Calculations on one impact of a neutral 15 eV Ar atom on CH3-functionalized amorphous SiO2 (4.1 Si-CH3 per nm²) (normal impact, aimed 0.1 Å from the top Si atom, perpendicular distances of the path 1.28 Å to H 1.7 Å above the top and 1.40 Å to C 0.8 Å above the top, slab temperature 0 K, depth zero at the host's highest atom, positive into the slab, negative above) with r2SCAN molecular dynamics (remark: one trajectory, not a mean; a learned potential made the glass) yield a projectile depth after 1.3 fs of -4.41 angstrom, a projectile depth after 8.8 fs of -3.78 angstrom, a projectile depth after 16.3 fs of -3.14 angstrom, a projectile depth after 23.8 fs of -2.53 angstrom, a projectile depth after 32.8 fs of -1.87 angstrom and a projectile depth after 44.8 fs of -1.23 angstrom. With r2SCAN molecular dynamics, we obtain for one impact of a neutral 25 eV O atom on bare Cu(111) (incident along the normal, on a line that passes 0.71 Å from Cu at the top and 1.90 Å from Cu at the top, slab at 0 K, depths below the host's highest atom, negative above it) (remark: one trajectory, not a mean) a projectile depth after 0.5 fs of -2.81 angstrom, a projectile depth after 4.1 fs of -2.18 angstrom, a projectile depth after 7.6 fs of -1.55 angstrom, a projectile depth after 11.3 fs of -0.93 angstrom, a projectile depth after 12.6 fs of -0.77 angstrom and a projectile depth after 16.1 fs of -0.58 angstrom. Calculations on one impact of a neutral 50 eV Xe atom on fluorinated monoclinic HfO2(-111) at a coverage of 18.3 F nm⁻² (normal incidence at 0 K, aimed 0.1 Å off the highest Hf, the path missing an F 1.8 Å above the top by 0.54 Å and a top-level Hf by 0.10 Å, z measured downward from the host's highest atom, negative above it) with r2SCAN molecular dynamics (remark: one trajectory, not a mean) yield a projectile depth after 1.3 fs of -5.32 angstrom, a projectile depth after 8.9 fs of -4.67 angstrom, a projectile depth after 16.5 fs of -4.02 angstrom, a projectile depth after 24.3 fs of -3.37 angstrom, a projectile depth after 33.9 fs of -2.68 angstrom and a projectile depth after 44.3 fs of -2.05 angstrom. With r2SCAN molecular dynamics, we obtain for one impact of a neutral 50 eV Ar atom on F/Si(100) at a coverage of 13.5 atoms/nm² (starting from the clean p(2×2) buckled-dimer surface) (30° from the surface normal, b = 1.53 Å from F (1.0 Å above the top) and b = 1.74 Å from F (0.9 Å above the top), T_slab = 0 K, depth below the uppermost host atom, negative above) (remark: one trajectory, not a mean) a projectile depth after 0.8 fs of -4.18 angstrom, a projectile depth after 5 fs of -3.62 angstrom, a projectile depth after 9.2 fs of -3.05 angstrom, a projectile depth after 13.5 fs of -2.50 angstrom, a projectile depth after 17.9 fs of -1.97 angstrom and a projectile depth after 22.3 fs of -1.47 angstrom.